r²SCAN gives B at an interstitial site (B(i)) in anticotunnite magnesium silicide a binding energy of one added B atom of -1.39 eV, a volume that one added B atom takes up of 6.6 Å³ and a change of the cell's net moment with one B atom added of 0.00 μB.

r2SCAN+U gives B at an interstitial site (B(i)) in V2MnSrNa2O8 (P21/c) (remark: with the framework broken) a binding energy of one added B atom of -0.46 eV.

r²SCAN gives B at an interstitial site (B(i)) in titanium tantalum carbide TiTa2C2 (C2/c) a binding energy of one added B atom of 1.62 eV, a volume that one added B atom takes up of 4.3 Å³ and a change of the cell's net moment with one B atom added of 0.00 μB.

r2SCAN+rVV10 gives B at an interstitial site (B(i)) in ordered ZnTe0.25Se0.75 (R3m) (remark: with the framework broken) a binding energy of one added B atom of -4.14 eV.

r²SCAN predicts that interstitial B in Zr6P2O (C2/m) has a binding energy of one added B atom of 1.25 eV, a volume that one added B atom takes up of 8.5 Å³ and a change of the cell's net moment with one B atom added of 0.00 μB.

r²SCAN gives B at an interstitial site (B(i)) in tungsten nitride W5N6 (P63/mcm) (remark: with one N atom pushed out of its site) a binding energy of one added B atom of -2.57 eV and a volume that one added B atom takes up of 10.8 Å³.

r2SCAN+rVV10 gives B at an interstitial site (B(i)) in lead tin telluride Pb3SnTe4 (P4/mmm) a binding energy of one added B atom of -3.11 eV, a volume that one added B atom takes up of 18.8 Å³ and a change of the cell's net moment with one B atom added of 0.00 μB.

r²SCAN predicts that B at an interstitial site (B(i)) in intermetallic CoNi2 (Immm) has a binding energy of one added B atom of -0.61 eV, a volume that one added B atom takes up of 8.2 Å³ and a change of the cell's net moment with one B atom added of -1.44 μB.

r²SCAN gives B at an interstitial site (B(i)) in iron aluminum germanide Fe14AlGe (Cmmm) a binding energy of one added B atom of -0.54 eV, a volume that one added B atom takes up of 6.9 Å³ and a change of the cell's net moment with one B atom added of -0.44 μB.

r²SCAN predicts that B at an interstitial site (B(i)) in intermetallic Hf4Co2Cd5 (P2/m) has a binding energy of one added B atom of -0.54 eV, a volume that one added B atom takes up of 7.6 Å³ and a change of the cell's net moment with one B atom added of 1.9 μB.

r²SCAN gives interstitial B in BaMg3Ga2 (C2/m) a binding energy of one added B atom of -1.25 eV, a volume that one added B atom takes up of 11.3 Å³ and a change of the cell's net moment with one B atom added of 0.00 μB.

r²SCAN predicts that B at an interstitial site (B(i)) in cobalt nickel silicide Co7NiSi16 (Fm-3m) (remark: with one Co atom pushed out of its site, with the framework broken) has a binding energy of one added B atom of -1.69 eV.

r2SCAN+rVV10 gives B at an interstitial site (B(i)) in magnesium zinc telluride MgZn2Te3 (Cc) a binding energy of one added B atom of -4.26 eV, a volume that one added B atom takes up of 18.8 Å³ and a change of the cell's net moment with one B atom added of 1 μB.